DFT results

* (001)-oriented fcc Ni surface, 10.6 Å film: DFT-r2SCAN work function Φ 5.0 eV; vs experiment: work function = 5.22 eV ((001) face)